crystal & space group & case & method & remark & formation energy [eV] \\
\hline
LaYTa₂O₈ & P2, monoclinic & Oᵢ[0] center, 24-atom host supercell, chemical potentials taken from the elemental phases & MACE-MPA-0 (machine-learned potential) & - & 1.26 \\
Au₄Al₅Zn₃ & P4̄2m, tetragonal & Va(Al)[0] center (site 1 of 4), 24-atom host supercell, chemical potentials taken from the elemental phases & PBE & - & 1.42 \\
MgGa2O4 & R3m & neutral Li interstitial, 28-atom cell, from the pure elements & PBE & doubtful: it includes the strain energy of another functional's geometry & 1.39 \\
ordered PbS₀.₅Se₀.₂₅Te₀.₂₅ & P1̄, triclinic & S(Se)[0] center, 32-atom host supercell, chemical potentials taken from the elemental phases & PBEsol & doubtful & 0.02 \\
CdSc₂O₄ & Fd3̄m, cubic & Sc(Cd)[0] center, 28-atom host supercell, chemical potentials taken from the elemental phases & LDA & doubtful: it includes the strain energy of another functional's geometry & -3.95 \\
wurtzite HgTe & - & Va(Hg)[0] center, 36-atom supercell, Hg-rich conditions & LDA & doubtful: it includes the strain energy of another functional's geometry & 1.80 \\
GaBSb₂ & P4̄m2, tetragonal & Bᵢ[0] center, 64-atom host supercell, chemical potentials taken from the elemental phases & r²SCAN+D3(BJ) & doubtful: it includes the strain energy of another functional's geometry & 1.80 \\
1T-TiSe₂ & P3̄m1, trigonal & Va(Ti)[0] center, 27-atom supercell, Ti-rich conditions & PBE+D3(BJ) & - & 5.47 \\
ordered Ga₀.₅Al₀.₅P & R3m, rhombohedral & Va(Al)[0] center, 28-atom host supercell, chemical potentials taken from the elemental phases & PBE+D3(BJ) & doubtful: it includes the strain energy of another functional's geometry & 3.03 \\
ordered InP₀.₈As₀.₂ & Cm, monoclinic & Va(P)[0] center (site 2 of 4), 30-atom host supercell, chemical potentials taken from the elemental phases & LDA & doubtful: it includes the strain energy of another functional's geometry & 2.90 \\
In3GaP4 & Amm2 & neutral P-on-Ga antisite, 32-atom cell, from the pure elements & r²SCAN+D4+SOC & doubtful: it includes the strain energy of another functional's geometry & 2.79 \\
Hf₂Ti₃CN₄ & R3̄m, rhombohedral & Va(Ti)[0] center (site 2 of 2), 40-atom host supercell, chemical potentials taken from the elemental phases & PBEsol & - & 4.03 \\
Al₃PAs₂ & P3m1, trigonal & P(As)[0] center (site 1 of 2), 54-atom host supercell, chemical potentials taken from the elemental phases & PET-OMat-S (machine-learned potential) & - & -0.29 \\
GeBi₃SbSe₇ & P3m1, trigonal & Ge(Se)[0] center (site 7 of 7), 36-atom host supercell, chemical potentials taken from the elemental phases & PBE & doubtful: it includes the strain energy of another functional's geometry & 2.07 \\
ordered In₀.₄Ga₀.₂Al₀.₄P & Cm, monoclinic & Al(In)[0] center, 30-atom host supercell, chemical potentials taken from the elemental phases & PET-OMat-S (machine-learned potential) & - & -0.75 \\
GeSi2N4 & P21/m & neutral Ge vacancy, 28-atom cell, from the pure elements & AM05 & doubtful: it includes the strain energy of another functional's geometry & 8.92 \\
ordered Ga₀.₄Al₀.₆As₀.₆Sb₀.₄ & P1, triclinic & Al(Sb)[0] center (next to 4 Ga), 30-atom host supercell, chemical potentials taken from the elemental phases & PET-OMat-S (machine-learned potential) & - & 1.24 \\
SrAl₄O₇ & C2/c, monoclinic & Oᵢ[0] center, 24-atom host supercell, chemical potentials taken from the elemental phases & PBEsol & - & 1.01 \\
rhombohedral LiNbO₃ & R3c, rhombohedral & Va(Nb)[0] center, 40-atom host supercell, chemical potentials taken from the elemental phases & rSCAN & doubtful: it includes the strain energy of another functional's geometry & 17.98 \\
Mo₃SnS₈ & P6̄m2, hexagonal & Va(S)[0] center (site 1 of 4), 36-atom host supercell, chemical potentials taken from the elemental phases & PET-OMAD-S (machine-learned potential) & doubtful: it includes the strain energy of another functional's geometry & 3.19 \\
ZrMoN₂ & P6̄m2, hexagonal & Hᵢ[0] center, 32-atom host supercell, chemical potentials taken from the elemental phases & LDA & doubtful: it includes the strain energy of another functional's geometry & 0.18 \\
ordered Hf₀.₅Ti₀.₅Si₂ & Amm2, orthorhombic & Si(Ti)[0] center, 30-atom host supercell, chemical potentials taken from the elemental phases & PBEsol & - & 4.12 \\
YAl₂Ge₂ & P3̄m1, trigonal & Va(Y)[0] center, 30-atom host supercell, chemical potentials taken from the elemental phases & SevenNet-0 (machine-learned potential) & - & 2.20 \\
defect chalcopyrite CdAl2S4 & I-4 & neutral S vacancy, 35-atom cell, from the pure elements & LDA & doubtful: it includes the strain energy of another functional's geometry & 3.59 \\
2H-MoSe2 & P63/mmc & neutral Se vacancy, 24-atom cell, Mo-rich & LDA & - & 2.22 \\
Ga₂AlBSb₄ & R3m, rhombohedral & Sbᵢ[0] center, 32-atom host supercell, chemical potentials taken from the elemental phases & PET-MAD-S 1.6 (machine-learned potential) & - & 3.09 \\
TiTa₂NbAl₁₂ & Pmmm, orthorhombic & Va(Al)[0] center (site 1 of 6), 32-atom host supercell, chemical potentials taken from the elemental phases & PBE & - & 2.17 \\
GeSSe & - & Va(Se)[0] center in a sheet, 36-atom host supercell, chemical potentials taken from the elemental phases & MACE-MPA-0+D3(BJ) (machine-learned potential) & - & 0.35 \\
CuZnO₂ & P3m1, trigonal & Liᵢ[0] center, 36-atom host supercell, chemical potentials taken from the elemental phases & LDA & doubtful: it includes the strain energy of another functional's geometry & -1.94 \\
Ga₄Al₃Sb₇ & Cm, monoclinic & Va(Sb)[0] center (site 4 of 7), 42-atom host supercell, chemical potentials taken from the elemental phases & PBEsol & doubtful & 2.86 \\
MgSnN₂ & R3m, rhombohedral & Mg(Sn)[0] center, 28-atom host supercell, chemical potentials taken from the elemental phases & SevenNet-l3i5 (machine-learned potential) & - & 0.71 \\
HfTaC2 & R-3m & neutral Ta vacancy, 32-atom cell, from the pure elements & PBEsol & - & 6.15 \\